{"formula": "ZrSi2", "sg": "Cmcm", "case": "P migration by the interstitial mechanism, at rest P takes a site of Si and pushes that atom out, in the slowest direction, along [010]", "xc": "PBEsol + harmonic transition-state theory on rescaled r2SCAN geometries and vibrations", "remark": "not checked against measurements; one saddle of the network is mostly a move of host atoms, with an assumed prefactor; a lower path may have been missed; most of the impurity would be trapped at vacancies, so a measured diffusivity would be lower", "log10 diffusivity (m²/s, T = 100 °C)": -43.2, "log10 diffusivity (m²/s, T = 400 °C)": -27.0, "log10 diffusivity (m²/s, T = 800 °C)": -19.5, "apparent activation energy of the diffusion coefficient at 400 °C [eV]": 2.68, "log₁₀ of the diffusivity prefactor in m²/s at 400 °C": -6.9}